Computed values

Y2AsSb in P4/mmm; RPA@r2SCAN; ΔHf: -1.50 eV per atom